Calculated properties

Crystal  Space group  Case  Functional  Remark  Formation energy from the elements [eV/atom]
Pd₆GeSi₂  No. 189  -  r2SCAN+rVV10  doubtful: it includes the strain energy of another functional's geometry  -0.6
SnMoS₄  No. 59  -  DFT-LDA  doubtful: it includes the strain energy of another functional's geometry  -0.5
Rh2CdPbGe2  Cm  -  SCAN  doubtful: it includes the strain energy of another functional's geometry  -0.1
GaScAl₂O₆  No. 146  -  DFT (PBE)  -  -2.8
ordered Mg₀.₂Zn₀.₈S  No. 44  -  DFT (r2SCAN)  -  -1.1
ordered Si₂.₅Ge₀.₅N₄  No. 82  -  DFT (PBE)  -  -0.8
In₂GaSe₃  -  nanosheet  DFT (PBEsol)  -  -0.5
ScAl₃O₆  No. 146  -  MACE-MPA-0+D3(BJ) (machine-learned potential)  -  -3.3
ScInO₃  No. 148  -  DFT (PBEsol)  -  -2.6
Al₁₂As₉Sb₂P  No. 6  -  PET-MAD-S 1.6 (machine-learned potential)  -  -0.5
BiSbSe₃  -  nanosheet  SevenNet-0 (machine-learned potential)  -  -0.3
InSb₃Te₆  No. 8  -  PBE+D3(BJ)  -  -0.2
CoCu  C2/m  -  MACE-MPA-0 (machine-learned potential)  -  0.2
Ru₂CuAl  No. 31  -  DFT-LDA  doubtful: it includes the strain energy of another functional's geometry  -0.1
3R-MoSSe  No. 160  nanosheet, 1-layer  DFT-LDA  -  -0.9
Ti₂Co₃Ga  No. 194  -  DFT (PBE)  -  -0.4